Formula & System & Theory & Remark & Minimum segregation energy over all sites, relative to a substitutional site in bulk Ru (negative if bound) [eV] \\
\hline
Ge solute at the (20-21)[1-210] symmetrical tilt grain boundary in hcp Ru & one solute per 0.72 nm² of boundary area & RPBE & the same calculation in r2SCAN missed its lab check & -0.59 \\
Pt at the Ru(0001)/TiN(111) coincidence interface with Ti-terminated TiN & one solute per 1.01 nm² of interface, lattice-matched at 16:13 surface cells with a 13.9° twist, mismatch strain of 0.3% and 0.3% taken up by TiN & RPBE & not checked against measurements; an idealized interface, with no sites tried inside the TiN & -0.63 \\